crystal  symmetry  system  functional  remark  result
MoWS3Te  P3m1, No. 156  -  r2SCAN+D3(BJ)  -  average volume per atom 19.5 Å³ per atom
BiMgCaCl  R-3m, No. 166  -  GW (G0W0 from HSE06)  -  calculated E_gap 2.29 eV
InScCs2Te4  C2, No. 5  -  PET-OMat-S (machine-learned potential)  without LO-TO splitting  highest phonon wavenumber at q = 0 (without LO–TO splitting) 250 cm⁻¹
Ga7P2AsSb4  R3m, No. 160  -  PBEsol  doubtful  c-axis component of the lattice thermal conductivity tensor at 300 K 12.29 W/m·K
Zr5HfC  Cm, No. 8  -  PBEsol  -  formation energy per atom -0.23 eV atom⁻¹
Al5Pt  I4/mcm, No. 140  -  HSEsol  -  calculated E_gap 0.00 eV
AlCuV2  I4/mmm, No. 139  -  PBEsol  -  average volume per atom 12.8 Å³ per atom
TlLa2O4F  C2/m, No. 12  -  B3PW91  -  calculated E_gap 3.21 eV
SnCaBr4  C2/m, No. 12  -  HSEsol  -  calculated E_gap 3.17 eV
Ca2Rh3Sb  R-3m  -  r2SCAN+D3(BJ)  -  density of states within about 0.2 eV of the Fermi energy 0.519 states/eV per atom
ZnCdMg2Se4  P-4m2, No. 115  (110) biaxial strain, ε = -1%  r2SCAN  -  static ε_r 8.1
CuV2  Fmmm, No. 69  -  HSE06  -  calculated E_gap 0.00 eV
AuSbO4  C2/c  -  LDA  without LO-TO splitting  highest phonon wavenumber at q = 0 (without LO–TO splitting) 692 cm⁻¹
Al3Cu2Sr  P6/mmm, No. 191  -  PBEsol  without LO-TO splitting  highest phonon wavenumber at q = 0 (without LO–TO splitting) 379 cm⁻¹
Al2Ti3La3C2  Fmmm, No. 69  -  SCAN  -  average volume per atom 20.8 Å³ per atom
Pb3S2Se  I4/mmm  at 4 GPa  r2SCAN  -  lowest zone-center optical phonon frequency (negative if imaginary) 33.61 cm⁻¹